Calculated properties

Within HSE06, with r2SCAN's spin-orbit correction, AlGaIn2Cu4S8 in P-4, No. 81 (light: 638, lifetime: 1, gap: HSE06, bands: semilocal) is found to have a calculated cell absorber Eg of 1.85 eV.
NiFe3(10-13) surface in P63/mmc, No. 194 was studied in r2SCAN, where its WF equals 4.46 eV.
Within r2SCAN, Cu2S in Cmc21, No. 36 is found to have a D_calc of 5.48 g cm⁻³, an energy above the lowest-energy combination of other phases of 58 meV per atom and a cohesion energy of 3.75 eV/atom. Measurements on Cu2S (chalcocite, monoclinic, P21/c) find a density of 5.6 g/cm³. Measurements on Cu2S (phase not stated) find a cohesive energy of 3.55 eV per atom (heats of formation).
CoMn3P3 in C2/m, No. 12 was studied in r2SCAN+rVV10, where its D_calc equals 5.94 g cm⁻³, its energy above the lowest-energy combination of other phases equals 41 meV per atom, its cohesion energy equals 4.30 eV/atom and its density of states at the Fermi energy equals 0.39 per eV per atom.
Within r2SCAN+rVV10, CdAl2SnAs4 in Pmn21 is found to have a V/N of 25.1 Å³/atom.
Sr2C3 in C2/m, No. 12 was studied in the RPA on formation and cohesion (on r2SCAN's orbitals), where its ΔEf^RPA equals -0.17 eV/atom and its RPA cohesive energy equals 5.05 eV/atom.
TiN2O6 in P21, No. 4 was studied in r2SCAN+U+rVV10, where its V/N equals 12.0 Å³/atom.
Bi2SnTe5 in Pm was studied in r2SCAN+rVV10, where its V/N equals 33.9 Å³/atom.